Computed values

a-Si₃N₄ with 4.3 NH₂/nm² and 4.3 NH/nm², etch step (*N)SiF3 + HCl(g) → *NH + SiClF3(g) (HCl breaking the last Si-N back bond; once the site has reacted with 2 HF), four-coordinate Si site, Si-F = 1.57/1.58/1.59 Å and Si-N = 1.68 Å in the initial state, 1.68 Å bond dissociates, 1.16 nm² periodic cell by rev-vdW-DF2//r²SCAN+rVV10 (remark: r2SCAN+rVV10 missed its lab check on barriers; a higher saddle may lie on the way; a proton is already shared or passed in the adsorbed state; its edge-sharing tetrahedra may be unusually reactive; one patch of a glass that a learned potential made; one site of one small amorphous model; the reference surface relaxed to a lower form; the surface is metastable, as it has a lower form) -> activation barrier (from the adsorbed state) 3.10 eV
3C-SiC (F-43m), Fe on Si's site, net spin 2 μB at charge +2 and 1 μB at charge +1 by HISS (remark: the spin is unsure; such values missed their lab check) -> emission width at 0 K (electron capture at charge +2) 0.31 eV
In-Ga-Zn oxide (amorphous, 2:1:3 metal atomic ratio), H atom (neighbours Zn at 1.74 Å (which has 4 O), In at 1.82 Å (5 O); nearest O at 2.49 and 2.52 Å) at interstitial H (charge -1; as H on metal; nearest metals Zn at 1.7 Å, In at 1.8 Å, Zn at 2.7 Å, Zn at 2.8 Å and Zn at 3.0 Å) by r2SCAN (remark: such values missed their lab check, which had only other elements; a learned potential made the glass; usually not the lowest form at this charge; includes a lasting rearrangement of the glass) -> quadrupole coupling C_Q of ²H 0.076 MHz, field-gradient asymmetry η 0.01
monoclinic gallium(III) oxide, Mo(Ga) center, tetrahedrally coordinated Ga site, q = +1, 2 unpaired spins by r2SCAN -> displacement of Mo from the lattice site 0.23 Å